Computed values

amorphous InGaZnO4 (cooled at 270 K/ps), Ga atom (bonded to 4 O; 3.80 Å from the defect) at interstitial H (charge -1; as a hydroxyl; nearest metals Zn at 2.6 Å, In at 2.6 Å, In at 2.7 Å, Ga at 3.0 Å and In at 3.4 Å); LAK on r2SCAN geometries (remark: such values missed their lab check; a learned potential made the glass; metals trap two of the electrons, and in HSE06 such forms are almost never as stable as charge +1); ⁷¹Ga quadrupolar coupling constant C_Q -15.4 MHz